1. isolated Re adatom on free-standing graphene containing a Stone-Wales defect: rev-vdW-DF2 on r2SCAN+rVV10 geometries (remark: the same calculation in r2SCAN+rVV10 missed its lab check; a second code binds it more weakly) binding energy (at its deepest site, against the free atom, positive if bound) 3.01 eV, energy relative to the free atom (at the transition state for passing through) 0.07 eV
2. Cu (copper) [Fm-3m, #225], Ti_Cu + O_i defect complex, 108-site supercell, 1.82 Å apart, sharing 4 host neighbours, O beside 5 Cu: PBEsol on rescaled r2SCAN geometries (remark: not checked against measurements) binding energy (positive if they attract) 1.311 eV
3. Al (aluminium) [Fm-3m, #225], Si_Al + H_i defect complex, 108-site supercell, 3.26 Å apart, sharing 2 host neighbours, H beside 4 Al: r²SCAN (remark: not checked against measurements) binding energy (positive if they attract) -0.008 eV